| Formula | Space group | System | Theory | Remark | Result |
|---|---|---|---|---|---|
| pristine NiAl(110) | - | Cl atom (bonded to Al and 2 Ni of the surface) of reacted PCl3 (split into P (on Al and Ni) and 3 × Cl (on Al and Ni)), coverage 1.08 per nm² | PBEsol ΔSCF on r²SCAN+rVV10 geometries | its lab check passed, but had no case like this; other products may be lower | Cl 2p3/2 core-level binding energy relative to EF (calibrated against one experimental peak) 199.02 eV |
| AlMe3 adsorbed on Si(100)-(2×1), with one OH and one H on each dimer, and every OH on the same side of the row | - | coverage 0.85 per nm², reacted: split into AlC2H7O (with OH from the surface, on O) and CH3 (on Si), 1 Al-C bond opened | rev-vdW-DF2//r²SCAN+rVV10 | not checked against measurements; counts from the monomer, though the vapour can be largely dimers; other products may be lower | E_ads for reactive adsorption from the gas phase (negative if exothermic) -1.74 eV |
| melt-quenched amorphous InGaZnO4 (quench rate 3 K/ps) | - | 14 O atoms (those within 4 Å of the defect) at an O vacancy holding one H (charge +1; as H on metal; the missing O was bonded to 2 In and 1 Zn; nearest metals Zn at 2.1 Å, In at 2.1 Å, In at 2.1 Å, Ga at 3.0 Å and Zn at 3.5 Å) | DFT-r2SCAN | not checked against measurements; a learned potential made the glass; without the cell's charged background, about 0.2 eV higher per unit of positive charge | initial-state contribution to the mean oxygen 1s binding-energy shift from the same atoms in the absence of the defect 0.15 eV |
| amorphous Ga-Zn-O with Ga:Zn = 1:5 | - | O atom (bonded to 4 Zn; 2.85 Å from the defect) at interstitial H (charge +1; as a hydroxyl; nearest metals Ga at 2.3 Å, Zn at 2.6 Å, Ga at 2.7 Å, Zn at 2.9 Å and Zn at 3.1 Å) | DFT-r2SCAN | not checked against measurements; a learned potential made the glass; without the cell's charged background, about 0.2 eV higher per unit of positive charge; with the core hole its sign may differ | initial-state chemical shift of the O 1s binding energy from its mean in the defect-free film -0.28 eV; ΔEB(O 1s, initial state) with respect to the same site in the defect-free cell -0.02 eV |
| elementary step SiH2CH2CHCH2* → CH2CHCH2* + SiH2* on Ni-terminated δ-phase Ni2Si(100) (b < a < c setting) | - | - | harmonic transition-state theory on optB88-vdW//rev-vdW-DF2 | the same calculation in rev-vdW-DF2 missed its lab check on barriers | log10(k1/s⁻¹), forward step, T = 200 °C 1.5; log10(k1/s⁻¹), forward step, T = 300 °C 3.6; log10(k1/s⁻¹), forward step, T = 400 °C 5.1; log10 of the backward rate constant in site⁻¹ s⁻¹ at 300 °C and unit coverages 6.2 |
| amorphous In-Ga-Zn oxide (In:Ga:Zn = 1:3:2) | - | In atom (bonded to 5 O; 3.90 Å from the defect) at interstitial H (charge -1; as H on metal; nearest metals In at 1.7 Å, Zn at 1.9 Å, Ga at 2.3 Å, Ga at 2.9 Å and In at 3.3 Å) | DFT-r2SCAN | such values missed their lab check, which had only other elements; a learned potential made the glass; usually not the lowest form at this charge; the sign means little, as η is near 1 | ¹¹⁵In NMR quadrupolar coupling parameter C_Q -195 MHz; ηQ 0.92 |
| wurtzite gallium(III) nitride | No. 186 | Cu interstitial defect | DFT-r2SCAN | this charge state isn't settled | net atomic charge of Cu from Bader analysis, defect charge state +2 0.64 e |
| a shorted capacitor of wurtzite Al0.67Sc0.33N (0001) between Pt(111) electrodes | - | 8 cation planes thick, ordered alloy with zigzag chains of the rarer cation, fcc Pt strained to fit the film, abrupt single-domain model, with 1/3 N removed for each outermost cation at its top interface, polarized toward the top interface | PBEsol on r²SCAN+rVV10 geometries | the same calculation in HSE06 missed its lab check; a band edge may be pinned at the Fermi level | n-type Schottky barrier with polarisation pointing away from the interface 1.34 eV; φBn at the interface where P points from the film into the electrode 0.13 eV; hole SBH at the interface on the tail side of the polarization vector 1.11 eV; hole SBH at the interface on the head side of the polarization vector 2.32 eV |
| bare TiN(100) | - | ordered monolayer of the phosphonic acid C12H27O3P (R-PO(OH)2 → RPO3H* + ½ H2, R = dodecyl), 4.48 molecules per nm², 2 per cell | rev-vdW-DF2 | - | number of tail bonds in the gauche conformation 0 per cell; average number of molecule–surface bonds 2 per molecule; average length of the bonds between the molecule's oxygen and surface titanium 2.07 angstrom |
| gas-phase ion-pair formation e⁻ + 1-C4H8 → CH3CHCHCH2⁺ + H⁻ + e⁻ | - | parent molecule: 1-butene | B2GP-PLYP-D3(BJ)//ωB97X-D3(BJ) | not checked against measurements | thermochemical threshold Eth(0 K) 10.27 eV |
| splitting of surface-bound cyclo[C(CHC)CCCHCH] into the adsorbed fragments cyclo[CCCCHCH] and CHC on ruthenium (10-15) | - | - | rev-vdW-DF2 | not checked against measurements | ΔE of reaction with adsorbates at infinite separation 0.10 eV |
| gas-phase dissociation AcOnBu⁺ (rearranged) → CH3CH2CH2CHOC(O)CH3⁺ + H | - | parent molecule: butyl acetate | ωB97M-V//ωB97X-D3(BJ) | not checked against measurements | ΔE of dissociation at 0 K 1.66 eV |
| H interstitial in an amorphous In-Zn mixed oxide (In:Zn = 1:1 by moles of metal) | - | 162-atom sample no. 1 | r²SCAN + transition-state theory | a learned potential made the glass; not checked against measurements | H/D diffusivity ratio, DH/DD, at 100 °C 1.7; H/D diffusivity ratio, DH/DD, at 200 °C 1.6; H/D diffusivity ratio, DH/DD, at 300 °C 1.6; H/D diffusivity ratio, DH/DD, at 400 °C 1.5 |
| tetragonal P42/nmc ZrO2 co-doped with Gd on 3.12% of cation sites and F on 1.56% of anion sites | - | stress-free, one quasi-random Zr31GdO63F cell | DFT-r2SCAN | not checked against measurements | min(apc, bpc, cpc) 5.106 angstrom; intermediate pseudocubic lattice constant 5.106 angstrom; longest pseudocubic lattice parameter 5.239 angstrom |
| Nb (niobium metal) | No. 229 | in shear on (123) along [-1-11], other stresses relaxed | DFT-r2SCAN | - | volume strain εV under 1.4% applied shear strain 0.0 % |
| surface reaction RhCl(PF3)2(ads) + AlI2(ads) → Rh(PF3)2(ads) + AlClI2(ads) on Al/Rh-terminated RhAl(110) | - | - | RPBE//rev-vdW-DF2 | this method puts whole depositions too far uphill; a pose with a barely broken bond is lower | ΔE of reaction with adsorbates at infinite separation -0.83 eV |
| reaction [Ga(H2O)6]³⁺ + C2H2O2S²⁻ ⇌ [Ga(C2H2O2S)(H2O)4]⁺ + 2 H2O in aqueous solution | - | ligand, in any protonation state: thioglycolate | LC-ωPBE-D3(BJ)/SMD//B3LYP-D4 with no outer waters | the same calculation in ωB97M-V/SMD missed its lab check; the method's mean absolute error on like measurements is 8.8 log units | log K for binding at 25 °C 38.2 |
| product complex of the gas-phase ligand exchange SiH3N(CH3)2 + Al(C2H5)3 → SiH2(CH2CH3)(N(CH3)2) + AlH(C2H5)2 | - | singlet | ωB97X-D3(BJ) | - | relative entropy at 298 K and 1 bar (vs. separated reactants) -208.1 J/(mol K); length of the additional N-Al bond between the two reactants 2.06 angstrom; MBO of the extra N–Al bond between the two reactants 0.47; Hirshfeld partial charge summed over the first reactant's atoms 0.13 e |
| isolated F⁰–Au⁰ atom pair | - | lowest electronic state found, head-on collision, by centre-of-mass energy | scalar-relativistic LDA | not checked against measurements | minimum interatomic separation R_min in a collision at 1000 eV 0.510 angstrom; minimum interatomic separation R_min in a collision at 3000 eV 0.3473 angstrom |
| amorphous In-Ga-Zn-O (In:Ga:Zn = 2:2:1) | - | Ga atom (with a share of the trapped electrons; neighbours O at 1.90, 1.94 and 1.98 Å; nearest metal In at 2.64 Å; 3.4 Å from the defect) at interstitial H (charge -1; as a hydroxyl; nearest metals Zn at 2.3 Å, Ga at 2.4 Å, Ga at 2.4 Å, In at 2.8 Å and In at 2.9 Å) | DFT-r2SCAN | a learned potential made the glass; it may ionize in a larger cell; metals trap two of the electrons, and in HSE06 such forms are almost never as stable as charge +1 | additional s electron count in the atom's sphere compared with its defect-free value 0.13 |
| SiO2(101) (α-cristobalite, single SiOH: 4.9 nm⁻²) | - | Hf atom (in C12H15Hf; bonded to H and 10 C, and to O of the surface) of the adsorbed product of the step O-Hf(MeCp)2(OMe)* → O-HfH(MeCp)2* + H2C=O (earlier: Hf(MeCp)2Me(OMe) binds at O-H and loses Me as CH4), coverage 0.61 per nm² | HSE06 ΔSCF on r²SCAN+rVV10 geometries | not checked against measurements; the product may have lower forms; less sure for a transition metal in a compound | core-level Hf 4f7/2 binding-energy shift (relative to Hf bonded to O and 11 C in gaseous Hf(MeCp)2Me(OMe)) 0.69 eV |
| aqueous-phase hydrolysis of the Si-C linkage by H3O⁺ in the Si(OSiH3)3-CH3 cluster representing a low-κ organosilicate dielectric | - | 3 further explicit waters, etchant at 1 mol/L, direct path with no adduct | ωB97M-V/SMD//B3LYP-D4 | this method missed its lab check; probably too high, as the hydronium must stay beside the bond | Gibbs energy change ΔG for forming the prereaction complex from the separated reactants at 25 °C 42.4 kJ/mol; Gibbs energy of the transition state relative to the separated reactants (Si-O forms, Si-C breaks and 3 H transfers, 25 °C) 200.7 kJ/mol; product-complex free energy at 25 °C, referenced to the free reactants -38.9 kJ/mol |
| gas-phase dissociative electron attachment e⁻ + Hdmpd → (CH3)2CCHC(CH2)2 + H⁻ | - | parent molecule: 2,4-dimethyl-1,3-pentadiene | PBE0-D3(BJ)//ωB97X-D3(BJ) | not checked against measurements | thermochemical threshold Eth(0 K) 3.02 eV |
| bare (110) face of molybdenum | - | reaction [C5H7O2]* + MoCl5 → Cl* + [C5H7O2]MoCl4* at a full inhibitor layer of acetylacetone (enol) (bound by Hacac → C5H7O2* + ½ H2; 3.3 per nm²), 1.54 nm² cell, gas at 10 Pa | transition-state theory on optB88-vdW//r²SCAN+rVV10 | not checked against measurements; each molecule is taken to wait as the bound ion; from a constrained structure, not a true saddle; the adsorbed precursor is ionized, so this holds only at about one per cell; the product can fall back, so it assumes a further step that takes 1 s; with estimated vibrations | log10 of net reaction events per site per second at 250 °C, disregarding competing reactions -2.8; log10 of net reaction events per site per second at 400 °C, disregarding competing reactions -3.6; log10 of net reaction events per site per second at 550 °C, disregarding competing reactions -5.5 |